With r2SCAN, we obtain for Co65B29Nb6 amorphous alloy (remark: a learned potential made the glass; the density missed its lab check) a mean coordination by solid-angle shells of 11.905 and a mean bond length by solid-angle shells of 2.384 Å.
With r2SCAN, we obtain for Zr58Cu26Ni16 amorphous alloy (remark: a learned potential made the glass; the density missed its lab check) a mean coordination by solid-angle shells of 12.127 and a mean bond length by solid-angle shells of 2.946 Å.
Calculations on Ti65P18Al17 amorphous alloy with r2SCAN (remark: a learned potential made the glass; the density missed its lab check) yield a mean coordination by solid-angle shells of 11.833 and a mean bond length by solid-angle shells of 2.829 Å.
With r2SCAN, we obtain for Co81Fe7Zr7B5 amorphous alloy (remark: a learned potential made the glass; the density missed its lab check) a mean coordination by solid-angle shells of 12.420 and a mean bond length by solid-angle shells of 2.54 Å.